DFT results

* amorphous InGaZnO4 of low density (5.53 g/cm³), In atom (bonded to 5 O; 3.22 Å from the defect) at an O vacancy holding one H (charge -1; as H on metal; the missing O was bonded to 1 Ga and 3 Zn; nearest metals Zn at 2.0 Å, Ga at 2.2 Å, Zn at 2.5 Å, Zn at 2.5 Å and Zn at 2.7 Å): LAK on r2SCAN geometries (remark: such values missed their lab check, which had only other elements; a learned potential made the glass; it may ionize in a larger cell; metals trap two of the electrons, and in HSE06 such forms are almost never as stable as charge +1) nuclear quadrupole interaction constant C_Q(¹¹⁵In) -214 MHz
* HfCl4/α-cristobalite SiO2(101), surface groups: 2.4 OSiMe3 nm⁻² + 2.4 OH nm⁻², molecularly adsorbed at 0.61 per nm²: r2SCAN+rVV10 (remark: distant slab atoms move, so it may depend on the cell's size; one of several forms of this termination) net charge of the adsorbed species by Bader partitioning -0.02 e, E_vac(after adsorption) − E_vac(before adsorption) 0.49 eV